PBEsol ΔSCF on r²SCAN+rVV10 geometries gives an Al atom (in C2H5Al; bonded to 2 C, and to 2 O of the surface) of the adsorbed product of the step O-AlMe2* + O → O-AlMe(CH2)* + OH (earlier: AlMe3 monomer binds at O-H and loses Me as CH4) on hydroxylated α-Al2O3(0001), with 15.3 bridging OH per nm² (coverage 0.73 per nm²) (remark: its lab check passed, but had no case like this; the product may have lower forms) an Al 2p3/2 binding energy shift relative to the substrate peak of -0.13 eV.
optB88-vdW on rev-vdW-DF2 geometries predicts that an ordered monolayer of the carboxylic acid C8H8O2 (R-COOH → RCOO* + H*, R = benzyl, H* on a surface anion) on bare monoclinic HfO2(-111) (2.29 molecules per nm², 1 per cell) (remark: not checked against measurements) has an energy of reaction per attached molecule starting from the unfunctionalised substrate and the gas (negative if downhill) of -3.39 eV.
r²SCAN ΔSCF on HSE06 geometries predicts that an O atom (bonded to 3 Al at 1.77 to 1.85 Å; 3.2 Å from the defect's centre; 3.5 Å into the amorphous Al2O3 from the interface) at an O vacancy (charge +2; 1.2 Å into the amorphous Al2O3 from the interface) in a stack of a-Al₂O₃/a-InGa₃Zn₂O₈ stack (remark: atoms' shifts narrowly missed their lab check; one small model of the interface; includes a wider rearrangement of the stack; atoms move off their sites) has an O 1s CLS vs. the same atom with the defect absent of 1.11 eV.
rev-vdW-DF2 predicts that the band of the N-H stretch of weakly hydrogen-bonded NH bonded to two Si (the higher in wavenumber of 2 such; one mode per cell) at the reacting site before the step N-HfCl3* + NH3 → N-HfCl2(NH2)* + HCl (earlier: HfCl4 binds at N-H and loses Cl as HCl) on (0001) surface of β-Si₃N₄ bearing 6.0 NH₂ and 6.0 NH per square nanometer (A_cell = 1.5 nm²) has a mean bond length ⟨r⟩ of the stretching bonds of 1.024 Å.